DFT results

Q: What does r²SCAN give for half-Heusler HfCoBi (remark: without LO-TO splitting)?
A: The highest optical phonon frequency at Γ is 219 cm⁻¹.